## CaNiIn4 (Cmcm)
r2SCAN results
energy of formation: -0.38 eV per atom

## Fe4Ni5 (I4/mmm)
HSE06 results
remark: doubtful: it includes the strain energy of another functional's geometry
energy of formation: -0.17 eV per atom

## Sr4AsPClBr (P2/m)
PET-OMAD-S (machine-learned potential) results
energy of formation: -1.67 eV per atom

## LaAlB₂O₆ (R3̄, No. 148)
HSE06 results
energy of formation: -3.03 eV per atom

## Lu₃ScCS₃ (Amm2, No. 38)
PBEsol results
energy of formation: -1.70 eV per atom

## La₂OSe₂ (Cmcm, No. 63)
PBEsol results
energy of formation: -2.45 eV per atom

## CdSe (Pmmn, No. 59)
r²SCAN+SOC results
remark: doubtful: it includes the strain energy of another functional's geometry
energy of formation: -0.68 eV per atom
experimental value: CdSe (P63mc): formation enthalpy -136 kJ/mol

## NbMoTi₂O₈ (C222, No. 21)
LAK results
remark: doubtful: it includes the strain energy of another functional's geometry
energy of formation: -2.90 eV per atom